First-principles data

GaInBP3 (space group #8) | LDA | effective mass of electrons: 0.34 m_0
InSnRbF6 (space group #1) | GAM | effective mass of electrons: 1.02 m_0
Mg2Zn3Se3S2 (space group Cm) | TASK | effective mass of electrons: 0.25 m_0
AuSrSi2P3 (space group #11) | r²SCAN | effective mass of electrons: 0.54 m_0
GaBa2K2BO6 (space group #8) | HLE16 | effective mass of electrons: 0.95 m_0
Ca2BiNbO6 (space group C2/m) | PBEsol | effective mass of electrons: 0.47 m_0
ZnCd2BeTe4 (space group #160) | BEEF-vdW | effective mass of electrons: 0.09 m_0
Y2In3SbTe6 (space group #8) | optB88-vdW (remark: doubtful: the gap is so narrow that the bands may be inverted) | effective mass of electrons: 0.34 m_0
CaAl2Se3S (space group Ccc2) | r²SCAN (remark: doubtful) | effective mass of electrons: 0.48 m_0
Se4O9 (space group #148) | OFR2 | effective mass of electrons: 1.67 m_0
CuKS (space group #63) | AM05 | effective mass of electrons: 0.51 m_0
Pb4GeSe2Te3 (space group #160) | PBEsol | effective mass of electrons: 0.12 m_0